Simulation summary

bare W(110) slab, (cyclopentadienyl)tris(dimethylamido)hafnium adsorbed on a full inhibitor layer of butanethiol (bound by BuSH → C4H9S* + ½ H2; 6.1 per nm²), 1.48 nm² supercell, gas pressure 10 Pa; transition-state theory on r2SCAN+rVV10 (remark: not checked against measurements; with estimated vibrations); log10 of the equilibrium site occupancy (fraction of sites) by the intact molecule at 250 °C, neglecting reactions: -11.0
bare TiN(100), reaction Ru(tmm)(CO)3 → Ru(tmm)(CO)2* + CO* (Ru(tmm)(CO)3 = tricarbonyl(trimethylenemethane)ruthenium) at a full inhibitor layer of iodoethane (bound by EtI → C2H5* + I*; 1.7 per nm²), 1.78 nm² cell, gas at 10 Pa; transition-state theory on optB88-vdW//r2SCAN+rVV10 (remark: not checked against measurements; an unconfirmed saddle; its electronic state is in doubt; with estimated vibrations); Arrhenius activation energy of the surface reaction starting from the adsorbed state at 250 °C: 1.12 eV; log k (base 10, k in s⁻¹) for the surface reaction from the adsorbed state at 250 °C: 2.3; lg(r_f / s⁻¹) per site, reverse reaction excluded, T = 250 °C: 0.3
amine-functionalized monoclinic HfO2(001) bearing 3.8 bridging NH2 and 3.8 bridging OH groups per square nanometer, tetrakis(dimethylamido)hafnium adsorbed, 1.06 nm² surface unit cell; HSE06-D3(BJ)//r2SCAN+rVV10 (remark: not checked against measurements; crowded by its periodic images; the slab has a lower form); ΔE_ads for the molecularly adsorbed state (negative = stable): -1.67 eV
bare Ru(0001) slab, reaction Ru(tmm)(CO)3 → Ru(tmm)(CO)2* + CO* (Ru(tmm)(CO)3 = tricarbonyl(trimethylenemethane)ruthenium) at a full inhibitor layer of 1,2-ethanedithiol (bound by ethanedithiol → C2H5S2* + ½ H2; 3.2 per nm²), less one molecule per cell,, 1.57 nm² supercell, gas pressure 10 Pa; transition-state theory on r2SCAN+rVV10 (remark: not checked against measurements; an unconfirmed saddle; other bonds change too; the product can fall back, so it assumes a further step that takes 1 s; with estimated vibrations); lg(r_net / s⁻¹) per site, competing pathways excluded, T = 150 °C: -5.8; lg(r_net / s⁻¹) per site, competing pathways excluded, T = 250 °C: -4.7; lg(r_net / s⁻¹) per site, competing pathways excluded, T = 350 °C: -3.9
α-cristobalite SiO2(101) slab terminated by single silanols at a coverage of 4.9 nm⁻², reaction Ru(tmm)(CO)3 → Ru(tmm)(CO)2* + CO (Ru(tmm)(CO)3 = tricarbonyl(trimethylenemethane)ruthenium) at a full inhibitor layer of (dimethylamino)trimethylsilane (bound by SiMe3(NMe2) + H* → SiC3H9* + C2H7N; 2.5 per nm²), 1.63 nm² supercell, gas pressure 10 Pa; transition-state theory on r2SCAN+rVV10 (remark: not checked against measurements; with estimated vibrations); lg(r_net / s⁻¹) per site, competing pathways excluded, T = 150 °C: -25.2; lg(r_net / s⁻¹) per site, competing pathways excluded, T = 250 °C: -20.4; lg(r_net / s⁻¹) per site, competing pathways excluded, T = 350 °C: -17.1
bare Cu(111) slab, reaction AlHMe2 → AlMe2* + H* (AlHMe2 = hydridodimethylaluminium) at a full inhibitor layer of butanethiol (bound by BuSH → C4H9S* + ½ H2; 6.1 per nm²), 1.48 nm² surface unit cell; rev-vdW-DF2//r2SCAN+rVV10 (remark: not checked against measurements); ΔE, separated reactants → adsorbed products: 0.81 eV
amorphous Si3N4 with surface densities of 4.3 NH2 and 4.3 NH per nm², HfCl4 adsorbed on a full inhibitor layer of phenol (bound by phenol → C6H5O* + H*; 1.7 per nm²), less one molecule per cell,, 1.16 nm² surface unit cell; transition-state theory on rev-vdW-DF2//r2SCAN+rVV10 (remark: not checked against measurements; one patch of a glass that a learned potential made; the slab has a lower form; with estimated vibrations); molecular desorption activation energy from the local Arrhenius slope at 250 °C: 1.77 eV; log10 k_des (k_des in s⁻¹) for desorption of the intact molecule at 150 °C: -2.3; log10 k_des (k_des in s⁻¹) for desorption of the intact molecule at 250 °C: 1.8; log10 k_des (k_des in s⁻¹) for desorption of the intact molecule at 350 °C: 4.5